tetragonal RbNa$_{2}$H$_{2}$F in I4/mmm by GGA-PBEsol → K$_{0}$ 25 GPa
Zr2VMo2 in R-3m by HSE → K$_{0}$ 144 GPa
orthorhombic sodium tin bromide Na$_{2}$SnBr$_{4}$ in Cmmm by GGA-PBEsol → K$_{0}$ 13 GPa
monoclinic intermetallic ZrTi$_{3}$Au$_{4}$Al$_{4}$ in C2/m by EAM (force field) (remark: doubtful: it relaxed to a cell whose proportions differ from the given one's by over 8%) → K$_{0}$ 89 GPa
orthorhombic intermetallic CrFePd$_{8}$Au$_{2}$ in Fmmm by GGA-PBEsol (remark: not the ground state) → K$_{0}$ 187 GPa
rhombohedral yttrium scandium indium nitride Y$_{3}$Sc$_{2}$In$_{2}$N$_{7}$ in R$\bar{3}$m by PET-MAD-S 1.6 (machine-learned potential) → K$_{0}$ 169 GPa
trigonal Sr$_{3}$SSe$_{2}$ in P$\bar{3}$m1 by GGA-PBEsol → K$_{0}$ 48 GPa
In2Ga2PSb3 in R3m by GGA-PBEsol → K$_{0}$ 52 GPa
hexagonal zirconium copper germanide ZrCu$_{2}$Ge in P6$_{3}$/mmc by GGA-PBEsol → K$_{0}$ 147 GPa
cubic titanium selenide TiSe$_{2}$ in Fd$\bar{3}$m by r²SCAN → K$_{0}$ 47 GPa
orthorhombic indium gallium aluminum nitride In$_{3}$Ga$_{2}$AlN$_{6}$ in Pmm2 by GGA-PBEsol → K$_{0}$ 161 GPa
orthorhombic intermetallic IrNi in Pmmn by GGA-PBEsol → K$_{0}$ 306 GPa
trigonal SrPbCu$_{2}$O$_{2}$Te$_{2}$ in P3m1 by rVV10 → K$_{0}$ 53 GPa
monoclinic Nb$_{2}$Ti$_{2}$CN$_{3}$ in Pm by SevenNet-l3i5 (machine-learned potential) → K$_{0}$ 270 GPa
rhombohedral Ge$_{2}$Sn$_{2}$S$_{3}$Se in R3m by GGA-PBEsol → K$_{0}$ 49 GPa
rhombohedral lithium hafnium tungsten oxide Li$_{2}$HfWO$_{6}$ in R$\bar{3}$ by HSE → K$_{0}$ 148 GPa